First-principles data

Ti2Ga5(100) (P4/mbm), 13.6 Å thick by DFT-r2SCAN → average nearest-neighbor distance 2.657 Å, slab thickness d between the centres of the outermost atoms 12.67 Å, shortest interatomic distance 2.470 Å
MgCd2STe2(010) (Cm), 8.8 Å thick by DFT-HSE06 → average nearest-neighbor distance 2.565 Å, slab thickness d between the centres of the outermost atoms 7.367 Å, shortest interatomic distance 2.369 Å